First-principles data

Within DFT-r2SCAN, rhombohedral Li6CdPb (R-3m) is found to have a calculated band gap including spin-orbit coupling of 0.00 eV.